| Compound | Case | Method | Result |
|---|---|---|---|
| second transition state in the aqueous cleavage of the Si-C bond of SiF3-CH2Cl (a cluster model of a low-k film, as made or after a plasma) by acid hydrolysis with H3O⁺ | 3 further explicit waters, etchant at 1 mol/L, associative path; at this point: Si-O forms, Si-C breaks and H transfer | ωB97M-V/SMD//B3LYP-D4 | Si(central)–C(leaving) Wiberg index 0.37; intrinsic atomic orbital (IAO) charge on the Si center 2.01 e; IAO-derived partial atomic charge on the C being displaced -0.67 e |
| first transition state in the aqueous oxidation of the Si-C bond of Si(OH)F2-CH3 (a cluster model of a low-k organosilicate) by HO2⁻ | 3 further explicit waters, etchant at 1 mol/L, multistep oxidation; at this point: Si-O forms | ωB97M-V/SMD//B3LYP-D4 | Si(central)–C(leaving) Wiberg index 0.81; intrinsic atomic orbital (IAO) charge on the Si center 1.93 e; IAO-derived partial atomic charge on the C being displaced -0.95 e; WBI(Si–O, forming) 0.08 |
| the second transition state in the aqueous cleavage of the Si-C bond of SiF3-CH2NH2 (a cluster model of a low-k film, as made or after a plasma) by water | 3 further explicit waters, in pure water, associative path; at this point: Si-O forms | ωB97M-V/SMD//B3LYP-D4 | Si(central)–C(leaving) Wiberg index 0.68; intrinsic atomic orbital (IAO) charge on the Si center 1.88 e; IAO-derived partial atomic charge on the C being displaced -0.56 e; WBI(Si–O, forming) 0.17 |
| second transition state in the aqueous cleavage of the Si-C bond of Si(OH)3-CF3 (a cluster model of a low-k film, as made or after a plasma) by HF2⁻ | 3 further explicit waters, etchant at 1 mol/L, associative path; at this point: Si-C breaks and H transfer | ωB97M-V/SMD//B3LYP-D4 | Si(central)–C(leaving) Wiberg index 0.15; intrinsic atomic orbital (IAO) charge on the Si center 1.94 e; IAO-derived partial atomic charge on the C being displaced 0.37 e |